Formula  System  Method  Remark  C_Q(¹⁷O) [MHz]
amorphous InGaZnO4 quenched at 270 K/ps  O atom (bonded to 1 In and 3 Ga at 1.86 to 2.20 Å), pristine structure from quench run 2  HSE06 on r2SCAN geometries  such values missed their lab check; a learned potential made the glass  2.57